Simulation summary

With PBE0-D3(BJ)//ωB97X-D3(BJ), we obtain for the gas-phase dissociation RhH(CO)3 → RhH(CO)2 + CO (remark: not checked against measurements) a bond strength (BDE, 0 K) of 1.58 eV.
Calculations on MoO2Cl2 adsorbed on a full inhibitor layer of aniline (bound by aniline → C6H6N* + ½ H2; 2.0 per nm²), less one molecule per cell, on clean W(110) surface (1.48 nm² periodic slab, gas held at 10 Pa) with transition-state theory on optB88-vdW//r2SCAN+rVV10 (remark: not checked against measurements; with estimated vibrations) yield a common logarithm of the fraction of sites occupied by the intact molecule at equilibrium at 400 °C, disregarding reactions of 0.0.
Calculations on SiF3-OH(aq) hydrolysis via Si–O scission (in neat water with 3 additional explicit waters, associative route) with ωB97M-V/C-PCM//B3LYP-D4 (remark: this method missed its lab check) yield a fourth transition-state free energy with respect to infinitely separated reactants (silicon–oxygen bond cleavage, 25 °C) of 22.0 kJ mol⁻¹ and a Gibbs energy ΔG of the post-reactive complex relative to the reactants at infinite separation (25 °C) of 16.4 kJ mol⁻¹.
Calculations on an ordered monolayer of the thiol C11H24S (R-SH → RS* + ½ H2, R = undecyl) on bare Ru(0001) surface (4.54 molecules/nm², 2 per cell) with optB88-vdW on rev-vdW-DF2 geometries (remark: not checked against measurements; noisy by about 0.05 eV) yield a bare-surface work function Φ_0 of 5.32 eV.
With RPBE//r2SCAN+rVV10, we obtain for the removal of one surface atom as H2O(g) on initially bare amorphous InGaZnO4, after adsorbing 6.0 HF per nm² (1.16 nm² cell) (remark: not checked against measurements; a rebuilt layer, which a real surface needn't reach; an upper bound; one patch of a glass that a learned potential made) an E_rem, lowest value among the sites found, any ligands sourced from the surface of 0.94 eV.
Calculations on a Si dangling bond backed by two C and one N near the nitrided SiO2/4H-SiC(11-20) interface (0.6 Å into the 4H-SiC from interface 2, total charge +1, reaction: Si-H + H on an anion → bare Si + H2) with hybrid DFT (HSE06) (remark: one path at one site in one model; this method missed its lab check) yield an energy of the transition state relative to the neutral dangling bond alone, H2 in the gas and a hole at the valence edge of 4H-SiC of -1.22 eV and an energy of the final state relative to the neutral dangling bond alone, H2 in the gas and a hole at the valence edge of 4H-SiC of -1.58 eV.
With r2SCAN+SOC + Boltzmann transport with a constant mean free path, we obtain for cubic PtBaAs (r2SCAN-relaxed structure) (remark: not checked against measurements; without dispersion, so weakly bound layers or chains may lie too far apart) a transverse ordinary magnetoresistance Δρ/ρ_0 (three-axis mean, B × mean free path = 100 T·nm) of 2.8 %, a transverse ordinary magnetoresistance Δρ/ρ_0 (three-axis mean, B × mean free path = 1000 T·nm) of 130 %, a longitudinal orbital magnetoresistance Δρ/ρ at Bℓ = 100 T nm, averaged over three axes of 0.41 % and a longitudinal orbital magnetoresistance Δρ/ρ at Bℓ = 1000 T nm, averaged over three axes of 5.5 %.
Calculations on Ir_Si in alpha-silicon nitride (6c Wyckoff site, 4 N neighbors, mean distance 1.74 Å) with r2SCAN with HSE06 band edges (remark: spin-orbit coupling matters here, and is left out; less sure for a partly filled d or f shell; a charge may not be stable; the host's gap may be too narrow) yield a (-1/-2) charge transition level above the VBM of 4.33 eV and a (-1/-2) charge transition level below the CBM of 1.80 eV.
With LC-ωPBE-D3(BJ)/SMD//B3LYP-D4, we obtain for the aqueous cleavage of the Si-O bond of Si(OSiH3)2(CH3)-OSiH3 (a cluster model of a low-k organosilicate) by NH2OH (by its O) (microsolvated by 3 extra waters, 1 mol/L etchant, associative route) (remark: this method missed its lab check) a ΔG of the reactant complex vs. separated reactants (25 °C) of 31.2 kJ mol⁻¹, a Gibbs free energy of the first transition state (Si-O bond formation) relative to the separated reactants at 25 °C of 54.4 kJ mol⁻¹, a free energy of the adduct intermediate relative to the isolated reactants at 25 °C of 52.0 kJ mol⁻¹, a free energy of the second transition state (Si–O bond breaking and hydrogen transfer) with respect to the isolated reactants at 25 °C of 97.5 kJ mol⁻¹ and a Gibbs energy ΔG of the post-reactive complex relative to the reactants at infinite separation (25 °C) of 51.4 kJ mol⁻¹.
With r2SCAN on r2SCAN+rVV10 geometries, we obtain for a Si atom (in Cl2Si; bonded to 2 Cl, and to Si and Ge of the surface) of reacted SiCl2 (inserted into a surface Ge-Si bond) on dimerized (100) surface of Si0.5Ge0.5 with (2×1) periodicity and one hydrogen atom adsorbed on each dimer atom (0.82 nm⁻² coverage) (remark: one random arrangement of the alloy; other products may be lower) an initial-state Bader charge of Si (no core hole) of 1.36 e, a Bader charge of Si with the core hole (hole charge included) of 0.57 e and a screening electrons gained by the adsorbate with the core hole (Bader count, which overstates charge transfer) of 1.16.
With ωB97M-V//ωB97X-D3(BJ), we obtain for gaseous SnMe3(NH2) (name: amidotrimethyltin) a N 2p contribution to the hole orbital after ionisation without geometry relaxation of 72 %, a C 2p contribution to the hole orbital after ionisation without geometry relaxation of 20 % and a root-mean-square radius of the orbital emptied on vertical ionisation of 1.8 Å.
With HSE06//r2SCAN+rVV10, we obtain for initially bare Si(100), with buckled dimers (p(2×2)), after adsorbing 10.2 Br per nm² (1.18 nm² cell) (remark: a rebuilt layer, which a real surface needn't reach; r2SCAN+rVV10 missed its lab check on level shifts) a VBM position of the slab on the absolute vacuum scale of -6.47 eV and a slab E_C relative to the vacuum level of -4.45 eV.
Calculations on the reaction Hf-O + H2O → Hf-OH + H-O of one molecule with one Hf-O bond in amorphous phase of HfSiO4 (for a representative 1.98 Å bond between the Hf under attack (bound to 6 O) and the leaving-group O (bound to 1 Si and 1 Hf, bond angle 134°)) with r2SCAN on r2SCAN+rVV10 geometries (remark: the same calculation in r2SCAN+rVV10 missed its lab check on reaction energies; a learned potential made the glass; other bonds change too; the search is unsure in glasses with a metal; the attacked bond doesn't fully break) yield a ΔE_rxn (vs. free molecule + empty glass, negative = favourable) of 0.21 eV.
Calculations on interstitial Li in monoclinic HfO2 (P21/c) (charge +1, no free-carrier scattering, 1e20 defects/cm³, 300 K, relaxation-time approximation) with PBEsol (partly with r2SCAN force constants) + T-matrix and Boltzmann transport (remark: the same calculation in r2SCAN missed its lab check on dopants that give free carriers; the defect's scattering is probably a little low; the host's anharmonic force constants fit less well than usual) yield a vibrational frequency below which modes carry 50% of the phonon heat flux of 2.2 THz and a Λ_ph at 50% cumulative κ_ph of 43 nm.
With PBE0-D3(BJ)//ωB97X-D3(BJ), we obtain for the gas-phase dissociative electron attachment e⁻ + IrH(chd) → Ir(chd)⁻ + H (chd: 1,3-cyclohexadiene) (remark: not checked against measurements) a thermochemical threshold E_th(0 K) of 3.02 eV.
With DFT (r2SCAN), we obtain for an O atom (bonded to 3 Ga; 3.62 Å from the defect) (the lower in shift of 2 such) at interstitial H (charge -1; as a hydroxyl; nearest metals Ga at 2.4 Å, Ga at 2.7 Å, Ga at 2.8 Å, Ga at 2.9 Å and Ga at 3.1 Å) in amorphous Ga2O3 (remark: not checked against measurements; a learned potential made the glass; metals trap two of the electrons, and in HSE06 such forms are almost never as stable as charge +1; without the cell's charged background, about 0.2 eV higher per unit of positive charge; with the core hole its sign may differ) an O 1s binding energy shift in the initial-state approximation, relative to the O mean in the pristine film of 0.12 eV and an initial-state O 1s core-level shift (CLS) from the same atom's binding energy in the pristine structure of 0.04 eV.
With transition-state theory with Eckart tunneling on ωB97M-V//ωB97X-D3(BJ), we obtain for the gas-phase reaction MoO2Br2 + cyclo[CH2SiH2CH2SiH2] → MoO2(CH2SiH2CH2SiH2Br)Br (second reactant: a molecular model of a carbosilane ring of two Si; surface modeled: a low-k organosilicate) (remark: not checked against measurements) a decadic logarithm of the fraction of reactive collisions in the infinite-pressure limit at 100 °C of -23.0, a decadic logarithm of the fraction of reactive collisions in the infinite-pressure limit at 200 °C of -19.4, a decadic logarithm of the fraction of reactive collisions in the infinite-pressure limit at 300 °C of -17.1 and a decadic logarithm of the fraction of reactive collisions in the infinite-pressure limit at 400 °C of -15.4.
With PBEsol ΔSCF on r2SCAN+rVV10 geometries, we obtain for an O atom (bonded to H and C, and to Al of the surface) of intact adsorbed MeOH on amorphous Al2O3 with a surface OH density of 7.2 nm⁻² (0.90 nm⁻² coverage) (remark: not checked against measurements; one small patch, and a learned potential made the glass; the surface is metastable, as it has a lower form) an O 1s core-level shift relative to O bonded to H and C in gas-phase methanol of 0.68 eV.
With ωB97M-V//ωB97X-D3(BJ), we obtain for gaseous NiCl2(NMe3) (name: dichloro(trimethylamine)nickel) (remark: spin-contaminated) an energy of the optimised cation (weakly bound fragments) relative to the cation at the neutral geometry of -0.89 eV.
Calculations on gaseous SeO(OH) (name: hydroxooxoselenium) with r2SCAN-D4//ωB97X-D3(BJ) (remark: not checked against measurements) yield an ionisation energy (vertical) of 9.16 eV, an adiabatic ionisation energy of 9.06 eV, an EA (vertical) of 0.87 eV, an adiabatic electron affinity of 1.28 eV and a VDE of the anion of 1.41 eV.
With HSE06 ΔSCF on r2SCAN+rVV10 geometries, we obtain for a surface As atom (bonded to 2 Ga and As; level with the surface's top heavy atom; one of 4 alike) of GaAs(100)-(2×2), ending in As dimers with one H each (remark: its lab check passed, but had no case like this; its calibration, in a metal, may not carry over) an E_B(As 3d5/2) (E_vac = 0, calibrated to one experimental line) of 45.67 eV.
With PBEsol (partly with r2SCAN force constants) + T-matrix and Boltzmann transport, we obtain for Sb_C in 4H-silicon carbide (4H structure, h site of the C sublattice, charge-neutral, 1 unpaired spin, 1×10²⁰ defects per cm³) (remark: the same calculation in r2SCAN missed its lab check; leaves out scattering by the defect's spin or reorientation; from a small supercell, whose images affect the defect strongly; sensitive to a small gap between the defect's levels) an average mass-only phonon-defect scattering rate at 2 THz of 1.7 ns⁻¹, an average mass-only phonon-defect scattering rate at 3 THz of 15 ns⁻¹, an average mass-only phonon-defect scattering rate at 4 THz of 130 ns⁻¹, an average mass-only phonon-defect scattering rate at 6 THz of 210 ns⁻¹, an average mass-only phonon-defect scattering rate at 8 THz of 70 ns⁻¹ and an average mass-only phonon-defect scattering rate at 12 THz of 83 ns⁻¹.
Calculations on MoI3 adsorbed on Si-terminated t-MoSi2(112) with rev-vdW-DF2 (remark: this method missed its lab check) yield a chemisorption or physisorption energy (negative if bound) of -5.58 eV and an E_form (ref. Mo(s), HI(g), H2(g)) of -4.70 eV.
With DFT (r2SCAN), we obtain for an O atom (bonded to 2 Ga and 2 Zn; 3.39 Å from the defect) at interstitial H (charge -1; as a hydroxyl; nearest metals Ga at 2.4 Å, Ga at 2.7 Å, In at 2.7 Å, Ga at 2.8 Å and Ga at 3.1 Å) in a-InGaZnO (In:Ga:Zn = 2:1:1) (remark: such values missed their lab check; a learned potential made the glass; the structure isn't a minimum in HSE06; it may ionize in a larger cell; metals trap two of the electrons, and in HSE06 such forms are almost never as stable as charge +1; the sign means little, as η is near 1) a ¹⁷O C_Q of -2.35 MHz and an EFG asymmetry parameter η of 1.
With B2GP-PLYP-D3(BJ)//ωB97X-D3(BJ), we obtain for gas-phase negative ion formation via e⁻ + CHFClBr → CFClBr⁻ + H (remark: not checked against measurements) a thermochemical threshold E_th(0 K) of 1.90 eV.
Calculations on the etch step (*O)2SiF2 + HCl(g) → (*O)SiClF2 + *OH (HCl breaking the Si-O back bond; once the site has reacted with 1 HF) on amorphous SiO2 with a free OH density of 1.4 nm⁻² (at the silicon atom that originally has 1.58 and 1.58 Å Si-F bonds and 1.59 and 1.60 Å Si-O bonds, losing the 1.60 Å bond, 1.45 nm² per cell) with r2SCAN+rVV10 (remark: one patch of a glass that a learned potential made; one site of one small amorphous model; the surface is metastable, as it has a lower form) yield a product Si-Cl bond length (new bond) of 2.02 Å and a product O-H bond length (new bond) of 0.96 Å.
With r2SCAN+rVV10 on rescaled rev-vdW-DF2 geometries, we obtain for O_Cu in the outermost atomic layer of Cu(110) (oxygen relaxes away from the ideal site) (remark: the same calculation in rev-vdW-DF2 missed its lab check on pure metals; metastable, as the impurity lies lower away from the site) an incorporation energy of O in place of Cu (vs. gaseous H2O less H2 for O, crystalline Cu for the removed atom) of 1.17 eV and an E_segr from a like site at 3.7 Å depth to this site (negative if exothermic) of -1.43 eV.
With hybrid DFT (HSE06), we obtain for a Si atom (bonded to 1 O at 1.65 Å, 2 Si at 2.34 to 2.38 Å and 1 Ge at 2.41 Å; 1.0 Å into the Si0.75Ge0.25 from the interface) in a stack of SiO2 on Si0.75Ge0.25(110) strained to Si (remark: one small model of the interface) a Si IAO charge (ground state) of 0.53 e.
Calculations on bulk SiGe (F-43m) in which 1.56% of the germanium sites are occupied by bismuth (impurity density 3.7×10²⁰ cm⁻³) (atomically ordered alloy, neutral dopants on a regular lattice, r2SCAN cell of the dopant-free crystal, SOC off) with TASK on r2SCAN geometries (remark: the same calculation in HSE06 missed its lab check) yield an E_F relative to the VB edge of 1.169 eV.
With DFT (LDA), we obtain for tetragonal (P42/nmc) ZrO2 with Y on 3.12% of the cation sites, Ga on 3.12% of the cation sites and compensating vacancies on 1.56% of the O sites (stress-free, one quasi-random Zr30YGaO63 cell) (remark: not checked against measurements) a pseudocubic lattice parameter, shortest axis of 5.035 Å, an intermediate edge length of the pseudocubic cell of 5.040 Å and a maximum pseudocubic lattice parameter of 5.098 Å.
With r2SCAN+rVV10, we obtain for ZrO2 (polar orthorhombic Pca2₁) doped with Sr on 3.12% of the cation sublattice and charge-balanced by vacancies on 1.56% of O sites ((111) layer under equibiaxial strain of -2%, one Zr31SrO63 special quasi-random cell, domain-wall-free polarization reversal through the tetragonal phase) (remark: not checked against measurements) an energy barrier to polarisation reversal, ΔE_b of 43.4 meV per formula unit, an end-point energy difference of the switching path (final minus initial) at fixed dopant arrangement of 36.7 meV per formula unit, a c-axis spontaneous polarization, half the polarization change on switching of 51.9 μC/cm² and a P_s along the film normal of 30.9 μC/cm².
With r2SCAN ΔSCF on HSE06 geometries, we obtain for a Si atom (bonded to 3 O at 1.62 to 1.64 Å and 1 Si at 2.45 Å; 1.3 Å from the defect's centre; 6.1 Å into the amorphous SiO2 from the interface) at an O vacancy (charge 0; 5.6 Å into the amorphous SiO2 from the interface) in a stack of SiO2 on (111)-oriented Si (remark: atoms' shifts narrowly missed their lab check; one small model of the interface; the frozen core made Si's shifts 12% too large in test molecules; includes this model's interface dipole) a Si 2p binding energy shift with respect to the average in the interior of defect-free silicon of 3.05 eV.